Calculations on tetragonal Sn$_2$PbSrO$_6$ in I$\bar{4}$2m (+1.5% (100) biaxial strain) with r2SCANh yield a computed band gap of 2.82 eV.
With GGA-PBEsol, we obtain for orthorhombic Nb$_5$TaN$_6$ in Amm2 a heat of formation of -1.38 eV per atom.